DFT results

| Crystal | Space group | System | observed | Method | Result |
|---|---|---|---|---|---|
| Ba<sub>2</sub>TiRuO<sub>6</sub> (barium titanium ruthenium oxide) | #123 | - | - | GGA-PBE | cell parameter a 4.005 Å; c lattice constant 8.090 Å |
| Cd<sub>2</sub>Hg<sub>3</sub>ZnTe<sub>6</sub> (cadmium mercury zinc telluride) | #156 | neutral Hg vacancy (site 3 of 3), 36 atoms/cell | - | r²SCAN | average outward breathing displacement of the defect's nearest neighbours -0.268 Å; maximum atomic displacement in the host lattice 0.279 Å |
| TaNbN<sub>2</sub> (tantalum niobium nitride) | #44 | (1 0 0) surface plane, 5.9 Å thin film | - | PET-OMat-S (machine-learned potential) | γ<sub>surf</sub> 2.65 J/m2 |
| SiO<sub>2</sub> | #20 | (1 1 0) surface plane, 13.0 Å thin film | SiO2 (amorphous): ionisation energy = 9.4 eV | r²SCAN | E<sub>vac</sub> − E<sub>VBM</sub> 6.60 eV |